| compound | space group | theory | Re(ε) at 633 nm | optical dielectric constant (imaginary part, 633 nm) |
|---|---|---|---|---|
| SrCuAg | P-6m2 | r2SCAN meta-GGA | -6.7 | 12 |
| Sr2Pd5Si4 | Cmce | r2SCAN meta-GGA | -1.8 | 13 |
| LaRhSi3 | I4mm | r2SCAN meta-GGA | -0.22 | 19 |
| CaNi3PdB | P6/mmm | r2SCAN meta-GGA | -3.6 | 21 |
| W3BC | Cmcm | r2SCAN meta-GGA | -1.8 | 25 |
| Cu3Ni4ZrO12 | Im-3 | r2SCAN+U | 1.5 | 4.2 |
| α-PdSn2 | - | r2SCAN meta-GGA | -2.9 | 31 |
| Sc5CoAu2 | Pbam | r2SCAN meta-GGA | 0.25 | 18 |
| Sc3Mg | P4/mmm | r2SCAN meta-GGA | -4.2 | 15 |
| YIr4Ge6 | I-42m | r2SCAN meta-GGA | 17 | 11 |
| PdAl7 | Cmcm | r2SCAN meta-GGA | -44 | 26 |
| hexagonal ErH3 | - | r2SCAN meta-GGA | 8.8 | 0.26 |
| ordered MgIn1.75Al0.25 | P-3m1 | r2SCAN meta-GGA | -37 | 26 |
| BaSrPdGa | R3m | r2SCAN+rVV10 | -6.6 | 8.5 |
| ZrTaNb4 | C2/m | r2SCAN meta-GGA | -5.0 | 15 |
| ordered Mg0.5Zn0.5Sn | P4/mmm | r2SCAN meta-GGA | -32 | 19 |